revTPSS predicts that Bi2SrZn [I4/mmm] has an atomic volume of 29 Å³ per atom.

r²SCAN+rVV10 gives AgGe2Sb3 [Cc] an incompressibility of 53 GPa.

r2SCAN gives CdPPd5 [P4/mmm] a D_calc of 10.34 g/cm^3, an E_hull (compound itself excluded from the hull) of -32 meV/atom, a cohesive energy of 4.05 eV atom⁻¹ and a density of states at the Fermi level of 0.30 per eV per atom.

r2SCAN predicts that a (001)-oriented surface of CaMn2P2 [I4/mmm] (remark: may be polar) has an E_surf of 1.2 J m-2.

r2SCAN gives a (10-12)-oriented surface of C14 Mn2Nb an E_surf of 2.5 J m-2.

r²SCAN+U gives Ca16LaMo15O48 [P1] a magnetic moment of 0.1 μB/atom.

r2SCAN predicts that the (110) surface of Ag2SiP2 [I-42d] has an ionization potential (IP) of 5.3 eV.

r2SCAN gives Ga3Nd3Ru2 [Cmcm] a rigidity modulus of 33 GPa and a Young's modulus of 88 GPa.

r2SCAN predicts that a (021)-oriented surface of C16PdSi15 [Cm] (remark: may be polar) has an E_surf of 2.5 J m-2.

PBEsol gives a (01-12)-oriented surface of Cr5Si [P-3m1] (no spin) an E_surf of 3.1 J m-2.

r2SCAN gives a (130)-oriented surface of BiGeLa [Cmcm] a work function of 3.6 eV.

r2SCAN gives LiRhSn4 [I4/mcm] a D_calc of 7.73 g/cm^3, an E_hull (compound itself excluded from the hull) of -9 meV/atom, a cohesive energy of 3.67 eV atom⁻¹ and a density of states at the Fermi level of 0.20 per eV per atom.